[HSE06, on the structure from r²SCAN+U, of the electrons alone, at long wavelengths] AlCrV2O8 [C2/m]: birefringence Δn = 0.063, optical refractive index = 2.048
[HSE06+D3, of the electrons alone, at long wavelengths] tellurium disulfide [R-3m]: birefringence Δn = 1.593, optical refractive index = 3.797
[HSE06, on the structure from r²SCAN, of the electrons alone, at long wavelengths] Gd2WO6 [P212121]: birefringence Δn = 0.029, optical refractive index = 2.041
[r²SCAN, of the electrons alone, at long wavelengths] Y2Zr3O9 [P-1]: birefringence Δn = 0.041, optical refractive index = 2.122
[r²SCANh, of the electrons alone, at long wavelengths] Si4C3 [I213]: birefringence Δn = 0.000, optical refractive index = 2.895
[r²SCAN+U, of the electrons alone, at long wavelengths] vanadium dioxyfluoride [C2/m]: birefringence Δn = 0.772, optical refractive index = 2.061
[HSE06, of the electrons alone, at long wavelengths] Sc(OCN)(OH)2 [Ima2]: birefringence Δn = 0.198, optical refractive index = 1.556
[HSE06, of the electrons alone, at long wavelengths] Sc(C2H3O3N2)(OH)F [P-1]: birefringence Δn = 0.229, optical refractive index = 1.412
[r²SCAN, of the electrons alone, at long wavelengths] NaBa4Ga2B8O18Br3 [P42nm]: birefringence Δn = 0.028, optical refractive index = 1.721
[r²SCAN, of the electrons alone, at long wavelengths] SrTi2O5 [C2]: birefringence Δn = 0.134, optical refractive index = 2.332
[r²SCANh, of the electrons alone, at long wavelengths] Cs7Li4TlTa4O16 [Pm]: birefringence Δn = 0.022, optical refractive index = 1.698
[r²SCAN, of the electrons alone, at long wavelengths] Li2Sr2Ca2Ge2Te4Se3 [R-3m]: birefringence Δn = 0.468, optical refractive index = 2.902
[r²SCANh, of the electrons alone, at long wavelengths] Zn3TeS2 [Cc]: birefringence Δn = 0.014, optical refractive index = 2.451
[PBE0, of the electrons alone, at long wavelengths] LaZrNbO6 [P312]: birefringence Δn = 0.171, optical refractive index = 2.010
[r²SCAN+U, of the electrons alone, at long wavelengths] V2Mo2O11 [P1]: birefringence Δn = 0.346, optical refractive index = 2.225
[r²SCAN, of the electrons alone, at long wavelengths] brownmillerite dicalcium aluminate: birefringence Δn = 0.011, optical refractive index = 1.792